When the Br + Nb system (two neutral atoms in free space) (spin-polarized (unrestricted), lowest state found) is calculated with scalar-relativistic ωB97M-V (remark: unlike r2SCAN's), the difference between the numbers of majority- and minority-spin electrons at 0.3 Å is 2, the difference between the numbers of majority- and minority-spin electrons at 1.3 Å is 2, the difference between the numbers of majority- and minority-spin electrons at 1.4 Å is 2, the difference between the numbers of majority- and minority-spin electrons at 1.5 Å is 2, the difference between the numbers of majority- and minority-spin electrons at 1.6 Å is 2 and the difference between the numbers of majority- and minority-spin electrons at 1.8 Å is 2.
When a surface Si atom (bonded to H and 3 Si; 0.3 Å below the adsorbate-free surface's top heavy atom) beside reacted trisilylamine (split into H8NSi3 (on Si) and H (on Si)) on adsorbate-free Si(100) with buckled Si-Si dimers in a p(2×2) arrangement (adsorbed at an areal density of 0.85/nm²) is calculated with r²SCAN+rVV10 (remark: other products may be lower), the internuclear distance of the silicon-hydrogen bond is 1.49 Å, the minimum Si–Si bond length is 2.36 Å and the longest Si-Si bond distance is 2.41 Å.
When the reaction [C2H3O2]* + Ru(tmm)(CO)3 → [C2H3O2]Ru(tmm)(CO)2* + CO (Ru(tmm)(CO)3 = tricarbonyl(trimethylenemethane)ruthenium) at a full inhibitor layer of acetic acid (bound by AcOH + OH* → C2H3O2* + H2O; 3.8 per nm²) on disordered RuO2 layer on Ru(0001), with 3.8 OH per nm² (a model of ruthenium's native oxide) (1.57 nm² cell) is calculated with r²SCAN+rVV10 (remark: an unconfirmed saddle; one patch of a glass that a learned potential made), the net Bader charge of the reacting O atom at the TS is -1.22 e, the net Bader charge of the reacting Ru atom at the TS is 0.91 e and the net Bader charge of the reacting C atom at the TS is 1.17 e.
When the initial uptake of (benzene)(1,3-cyclohexadiene)ruthenium with no inhibitor on bare TiN(100) versus amorphous SiO2 with 4.1 OH per nm² (precursor pressure of 10 Pa) is calculated with transition-state theory on optB88-vdW//r²SCAN+rVV10 (no better than guessing on published processes) (remark: r2SCAN+rVV10 missed its lab check on sticking probabilities; first steps on ideal surfaces, not a film's selectivity; one patch of a glass that a learned potential made; the limits are for a further step that takes 1 s or no time; the slab has a lower form; this approach missed its lab check on selectivity; uptake on SiO2 may be too low; uptake on TiN(100) may be too high), the lower limit of log10(uptake rate on TiN(100) / uptake rate on SiO2) at 150 °C is 0.0, the lower limit of log10(uptake rate on TiN(100) / uptake rate on SiO2) at 250 °C is 0.6, the lower limit of log10(uptake rate on TiN(100) / uptake rate on SiO2) at 350 °C is 1.3, the upper limit of lg(R_TiN(100)/R_SiO2) at T = 150 °C is 1.1, the upper limit of lg(R_TiN(100)/R_SiO2) at T = 250 °C is 4.5 and the upper limit of lg(R_TiN(100)/R_SiO2) at T = 350 °C is 6.9.
When B3 Re7 (P63mc, no. 186) (r2SCAN-relaxed structure) is calculated with HSE06 + Boltzmann transport with a constant mean free path (remark: the same calculation in r2SCAN missed its lab check), the n_H(295 K) from the magnitude of the mean Hall coefficient is 7.15 ×10²² cm⁻³ and the 295 K Hall mobility per nm of MFP is 0.538 cm²/(V s).
When diffusion of the pair of substitutional S and a vacancy on Ni sites along the Σ5 (310)[001] symmetric tilt grain boundary in CsCl-type NiAl is calculated with RPBE (remark: not checked against measurements; a lower path may exist), the migration barrier along [001] is 1.25 eV, the migration barrier along [1-30] is 3.41 eV, the migration barrier along the easiest direction, referenced to bulk is -1.23 eV and the migration barrier in the easiest direction minus the bulk's, plus the segregation energy is -3.18 eV.
When the (N(O) + V(Al)) complex in α-Al2O3 (charge -3, spin 1/2, about C1 symmetry, nucleus: Al with 1 N at 1.83 Å and 5 O at 1.86 to 1.99 Å, 1.83 Å from the atom with the most spin) is calculated with DD-PBE0 on HSE06 geometries, the e²qQ/h of ²⁷Al is -11.3 MHz and the Voronoi atomic spin population ρ is 0.003 electrons.
When the gas-phase dissociative ionization e⁻ + SnCl2(NMe3) → SnCl2⁺ + NMe3 + 2 e⁻ is calculated with ωB97M-V//ωB97X-D3(BJ) (remark: not checked against measurements), the thermochemical threshold E_th(0 K) is 11.10 eV.
We ran r²SCAN ΔSCF on r²SCAN+rVV10 geometries on a surface C atom (bonded to 3 H; 1.0 Å below the adsorbate-free surface's top heavy atom) beside reacted OH (bonded to the surface, from which CH3 came loose) on CH3-terminated amorphous SiO2 (4.1 Si-CH3 nm⁻²) (adsorbed at an areal density of 0.69/nm²) (remark: its lab check passed, but had no case like this; one small patch, and a learned potential made the glass; other products may be lower; less sure, as electrons probably drifted into a level that the hole pulls down; about the mean of a spin-split line) and found that its C 1s XPS peak position on a binding-energy scale zeroed at the adsorbate-free surface's vacuum level and calibrated with one measured line is 290.50 eV.
When [RuF4(OH)(H2O)]⁻ in aqueous solution (spin-1 octahedral complex) is calculated with B3LYP-D4/C-PCM with no outer waters, the O–H bond length for the most positively charged H is 0.973 Å, the zero-point energy is 122.5 kJ mol⁻¹ and the number of atoms directly bonded to the ruthenium atom is 6.
We ran hybrid DFT (HSE06) on KHg2 (Imma) (r2SCAN structure, axes a < b < c) and found that its Sharvin conductance per unit area through the (001) plane is 0.370 ×10¹⁵ S/m², its Sharvin conductance per unit area through the (100) plane is 0.421 ×10¹⁵ S/m², its Sharvin conductance per unit area through the (010) plane is 0.461 ×10¹⁵ S/m², its Sharvin conductance per unit area through the (110) plane is 0.430 ×10¹⁵ S/m², its Sharvin conductance per unit area through the (101) plane is 0.404 ×10¹⁵ S/m² and its Sharvin conductance per unit area through the (011) plane is 0.403 ×10¹⁵ S/m².
We ran r²SCAN on r²SCAN+rVV10 geometries on the reaction Si-H + HCl → Si-Cl + H2 of one molecule with one Si-H bond in amorphous SiCN:H with a hydrogen content of 39 at.% (simulation cell Si36N22C28H54) (at one 1.5 Å bond picked for a low product, with the attacked Si bonded to 1 H, 1 N and 2 C, and the leaving H to 1 Si) (remark: not checked against measurements; the glass is a bond-switching model) and found that its insertion energy of the intact molecule from the gas phase to a site beside the bond in the empty glass is -0.17 eV.
When a free-standing [001] nanowire (d = 0.48 nm) of Mo2 N1 (I41/amd, no. 141) (12 atoms per unit cell, composition Mo8N4) is calculated with DFT (r2SCAN), the fractional coordination loss 1 − ⟨Z⟩/Z_bulk of the ideal cut (neighbors within 2.51 Å) is 33 % and the fraction of atoms with CN < CN_bulk in the ideal bulk-truncated structure is 100 %.
We ran PBEsol on HSE06 geometries on the point defect As(O) in beta-Ga2O3 (C2/m, no. 12) (charge +2, spin 1/2, on the O site with 3 Ga at a mean 1.91 Å, about C1 symmetry, nucleus: O with 3 Ga at 1.86 to 1.96 Å, 2.66 Å from the atom with the most spin) (remark: this charge is never the stable one) and found that its ¹⁷O hyperfine coupling (A_xx + A_yy + A_zz)/3 is -35.7 MHz, its electron–nuclear dipolar coupling constant T for ¹⁷O (A∥ = A_iso + 2T) is -12.5 MHz, its quadrupolar coupling constant χ of oxygen-17 is 4.23 MHz and its Voronoi atomic spin population ρ is 0.085 electrons.
We ran DFT (r2SCAN) on the point defect Mn(Ag) in Ag (Fm-3m, no. 225) (remark: the same calculation in PBEsol missed its lab check) and found that its diagonal component of the isotropic elastic dipole tensor, P_11 = P_22 = P_33 (positive for lattice expansion) is -0.7 eV.
When SrTiO3 (perovskite, 4 f.u. cell, 1 Zr in place of Ti) ((001) layer biaxially strained by -2%, P4 space group, pseudocubic a axis no longer than b) is calculated with DFT (LDA) (remark: not checked against measurements; for one orientation of the dopants; omits the quantum motion that keeps real SrTiO3 non-polar; includes local shifts around the defects), the mean polar displacement Δ_Ti along a is 0.000 Å, the mean polar off-centring of titanium along the b axis is 0.000 Å and the average polar displacement of Ti along c is 0.095 Å.
We ran r²SCAN + Landauer transport on the fcc Rh(111)/ZrN(001)/fcc Rh(111) junction with 4 atomic layers of rock-salt ZrN (bottom layer first, near-coincidence cell with 5, 3 and 5 surface unit cells, strain no more than 1.6%, twist angles between neighbouring crystals' close-packed directions θ_1 = 14°, θ_2 = 14°, parallel lead orientations (no twin)) (remark: this method missed its lab check on sharp joins of pure metals; an idealized interface; it has moments that may be an artifact) and found that its ASR (area-specific resistance) is 19.3 fΩ m², its mean electron reflection probability is 97.7 % and its area-normalised Landauer conductance, G/A is 0.05066 ×10¹⁵ S/m².
We ran r²SCAN+rVV10 on the reaction O-H* + MoCl5 → O-MoCl4* + HCl at a full inhibitor layer of ethanol (bound by EtOH + OH* → C2H5O* + H2O; 5.6 per nm²), less one molecule per cell, on Cu2O(100) with 5.6 bridging OH/nm² (model of native copper oxide) (lateral cell area: 1.43 nm²) (remark: not checked against measurements; the separated products may be too high) and found that its reaction energy between isolated reactants and isolated products is -1.24 eV.
When the reaction Ta(N(CH3)2)2(NH3)* → Ta(N(CH3)2)(NH3)* + N(CH3)2* on N-terminated ε-TaN(10-11) is calculated with rev-vdW-DF2 (remark: close to its periodic image, so may depend on the cell's size), the Ta-N bond length in the transition state (breaking bond) is 3.36 Å, the modulus of the imaginary harmonic frequency of the transition structure on a rigid slab is 53 cm-1, the q_ads(TS), net Bader charge is -0.25 e and the change in forward activation energy on including zero-point energy is -0.06 eV.
When the elementary step SiClN(CH3)2* → SiN(CH3)2* + Cl* on the Ni-terminated (100) surface of δ-Ni2Si (axes b < a < c) is calculated with r²SCAN+rVV10//rev-vdW-DF2 (remark: not checked against measurements), the reaction energy relative to isolated adsorbed species, without coadsorbate interactions is 0.09 eV.
When substitutional N on the O site in amorphous In-Ga-O (In:Ga = 2:1) (threefold O site in the pristine host with Ga at 1.81 Å and In at 2.14 and 2.28 Å, E_F = E_C, ½N2 and ½O2 as references) is calculated with hybrid DFT (HSE06) (remark: a learned potential made the glass; not checked against measurements, and a related check on crystals missed; one site in one model), the charged-state formation energy (q = +1) is 5.38 eV and the charged-state formation energy (q = -1) is 4.09 eV.
We ran harmonic free energies on optB88-vdW//rev-vdW-DF2 on NO on HfN(100) with mixed Hf/N termination (simulation cell of 1.03 nm² in the surface plane) (remark: not checked against measurements; rough, and ignores reactions; a lower bound, as no denser layer was counted) and found that its equilibrium adsorbate coverage at 200 °C, p(NO) = 10 Pa is 7.8 per nm², its equilibrium adsorbate coverage at 300 °C, p(NO) = 10 Pa is 7.8 per nm² and its equilibrium adsorbate coverage at 400 °C, p(NO) = 10 Pa is 7.8 per nm².
We ran DFT (r2SCAN) on InGaZnO4 (R3m) with W on 11.1% of the Ga sites (1.4×10²¹ cm⁻³) (crystal with Ga and Zn in separate layers, periodic array of neutral dopants, at the undoped r2SCAN lattice, site symmetry m, no spin-orbit coupling) (remark: not checked against measurements; another form is close in energy, and other methods may prefer it) and found that its mean energy of the second-lowest majority-spin W d level in the conduction band (above the valence band edge) is 3.75 eV, its bottom of the second-lowest majority-spin W d level in the conduction band (above the valence band edge) is 3.62 eV, its top of the second-lowest majority-spin W d level in the conduction band (above the valence band edge) is 3.84 eV, its filling of the second-lowest majority-spin W d level in the conduction band is 0.0 % and its share on W of the second-lowest majority-spin W d level in the conduction band is 61 %.
When a freestanding 4.93 nm thick membrane with (0001) surface orientation, made of Mo1 P1 (P-6m2, no. 187) (31 atomic planes, both outermost planes Mo, [11-20] transport at 300 K) is calculated with PBEsol on rescaled r²SCAN geometries (remark: not checked against measurements), the ballistic-limit G/W (chemical potential shift Δμ = -0.2 eV) is 37.9 G₀/nm, the ballistic-limit G/W (chemical potential shift Δμ = -0.1 eV) is 38.7 G₀/nm, the ballistic-limit G/W (chemical potential shift Δμ = +0.1 eV) is 36.6 G₀/nm and the ballistic-limit G/W (chemical potential shift Δμ = +0.2 eV) is 35.9 G₀/nm.